First-principles data

amorphous oxide with a metal composition of In:Ga:Zn = 2:1:1, O vacancy (charge +1; the missing O was bonded to 1 In, 1 Ga and 1 Zn; nearest metals Ga at 1.6 Å, In at 2.3 Å, Zn at 2.6 Å, Ga at 3.4 Å and Zn at 3.5 Å) / HSE (remark: not checked against measurements; a learned potential made the glass) / energy relative to the mean of the two neighbouring charge states (positive if this form is never stable) 0.77 eV
amorphous oxide with a metal composition of In:Ga:Zn = 5:1:3, O vacancy (charge +1; the missing O was bonded to 3 In and 1 Zn; nearest metals In at 1.9 Å, In at 2.1 Å, In at 2.7 Å, Zn at 2.7 Å and In at 3.6 Å) / HSE (remark: not checked against measurements; a learned potential made the glass; it may ionize in a larger cell) / energy relative to the mean of the two neighbouring charge states (positive if this form is never stable) 0.93 eV
amorphous InGaZnO4 of low density (4.75 g/cm³), O vacancy holding one H (charge 0; as H on metal; the missing O was bonded to 1 In, 1 Ga and 1 Zn; nearest metals In at 1.7 Å, Zn at 2.2 Å, Zn at 3.2 Å, In at 3.4 Å and Ga at 3.4 Å) / HSE (remark: not checked against measurements; a learned potential made the glass) / energy relative to the mean of the two neighbouring charge states (positive if this form is never stable) 0.06 eV
amorphous oxide with a metal composition of In:Ga:Zn = 1:3:2, O vacancy holding one H (charge 0; as H on metal; the missing O was bonded to 3 Ga; nearest metals Ga at 1.9 Å, Ga at 1.9 Å, Ga at 2.0 Å, Ga at 3.3 Å and Ga at 3.3 Å) / HSE (remark: not checked against measurements; a learned potential made the glass; it may ionize in a larger cell) / energy relative to the mean of the two neighbouring charge states (positive if this form is never stable) 1.01 eV
amorphous oxide with a metal composition of In:Ga:Zn = 1:2:1, O vacancy holding one H (charge 0; as H on metal; the missing O was bonded to 1 In, 1 Ga and 1 Zn; nearest metals In at 2.0 Å, Zn at 2.1 Å, Ga at 2.5 Å, Ga at 3.2 Å and Zn at 3.5 Å) / HSE (remark: not checked against measurements; a learned potential made the glass) / energy relative to the mean of the two neighbouring charge states (positive if this form is never stable) 1.09 eV
amorphous Ga-Zn oxide (Ga:Zn = 5:1), O vacancy (charge +1; the missing O was bonded to 2 Ga and 2 Zn; nearest metals Ga at 1.8 Å, Zn at 2.0 Å, Zn at 2.2 Å, Ga at 2.3 Å and Ga at 3.2 Å) / HSE (remark: not checked against measurements; a learned potential made the glass) / energy relative to the mean of the two neighbouring charge states (positive if this form is never stable) 0.84 eV
amorphous In-Ga-O with In:Ga = 1:5, O vacancy holding two H (charge +1; as two H on metals; the missing O was bonded to 1 In and 3 Ga; nearest metals Ga at 2.1 Å, Ga at 2.3 Å, In at 2.3 Å, Ga at 2.9 Å and In at 3.6 Å) / HSE (remark: not checked against measurements; a learned potential made the glass; the structure isn't a minimum in HSE06) / energy relative to the mean of the two neighbouring charge states (positive if this form is never stable) 1.83 eV
amorphous oxide with a metal composition of In:Ga:Zn = 5:1:6, O vacancy holding two H (charge +1; as two H on metals; the missing O was bonded to 2 In and 1 Ga; nearest metals Ga at 1.7 Å, In at 2.1 Å, Zn at 3.1 Å, In at 3.3 Å and Zn at 3.3 Å) / HSE (remark: not checked against measurements; a learned potential made the glass; the structure isn't a minimum in HSE06) / energy relative to the mean of the two neighbouring charge states (positive if this form is never stable) 1.75 eV
amorphous oxide with a metal composition of In:Ga:Zn = 1:3:6, O vacancy (charge +1; the missing O was bonded to 1 Ga and 3 Zn; nearest metals Zn at 1.7 Å, Zn at 1.7 Å, Zn at 2.5 Å, Ga at 2.8 Å and Zn at 3.1 Å) / HSE (remark: not checked against measurements; a learned potential made the glass) / energy relative to the mean of the two neighbouring charge states (positive if this form is never stable) 0.64 eV
amorphous In-Zn-O with In:Zn = 1:2, O vacancy holding one H (charge 0; as H on metal; the missing O was bonded to 1 In and 2 Zn; nearest metals Zn at 1.8 Å, Zn at 2.0 Å, In at 2.1 Å, In at 3.2 Å and Zn at 3.3 Å) / HSE (remark: not checked against measurements; a learned potential made the glass; it may ionize in a larger cell) / energy relative to the mean of the two neighbouring charge states (positive if this form is never stable) 0.72 eV
amorphous Ga-Zn-O with Ga:Zn = 1:1, O vacancy (charge +1; the missing O was bonded to 2 Ga and 1 Zn; nearest metals Ga at 1.9 Å, Ga at 1.9 Å, Ga at 3.5 Å, Ga at 3.6 Å and Zn at 3.6 Å) / HSE (remark: not checked against measurements; a learned potential made the glass; the structure isn't a minimum in HSE06) / energy relative to the mean of the two neighbouring charge states (positive if this form is never stable) 0.97 eV
amorphous In-Ga-O with In:Ga = 1:2, O vacancy (charge +1; the missing O was bonded to 2 In and 1 Ga; nearest metals Ga at 1.9 Å, In at 2.1 Å, In at 2.7 Å, Ga at 3.5 Å and Ga at 3.5 Å) / HSE (remark: not checked against measurements; a learned potential made the glass) / energy relative to the mean of the two neighbouring charge states (positive if this form is never stable) 0.66 eV
amorphous Ga-Zn-O with Ga:Zn = 2:1, O vacancy (charge +1; the missing O was bonded to 3 Ga; nearest metals Ga at 1.5 Å, Ga at 2.0 Å, Ga at 2.9 Å, Zn at 3.4 Å and Ga at 3.5 Å) / HSE (remark: not checked against measurements; a learned potential made the glass) / energy relative to the mean of the two neighbouring charge states (positive if this form is never stable) 1.08 eV